First-principles data

r2SCAN run on KSr2O6I (space group R-3), +1.5% biaxial strain in the (11-20) plane (remark: doubtful: the cells may differ in a second way, such as a distortion that only some of them made, so their differences needn't come from the stated change) finished: lowest optical phonon at the zone centre (negative if imaginary) = 72.84 cm⁻¹, mean electronic relative permittivity = 3.068
r²SCAN+D3(BJ) run on In6S2Se2Te5 (space group C2/m), on the lattice of Sb6S2Se2Te5 finished: lowest optical phonon at the zone centre (negative if imaginary) = -83.74 cm⁻¹
r2SCAN run on In2Si2O7 (space group C2/m), -0.8% uniaxial strain along [010] finished: lowest optical phonon at the zone centre (negative if imaginary) = 110.1 cm⁻¹, mean electronic relative permittivity = 3.223, long-wavelength refractive index (mean over directions) = 1.795
HSE06 run on Ti3Mn (space group Immm) finished: lowest optical phonon at the zone centre (negative if imaginary) = 84.72 cm⁻¹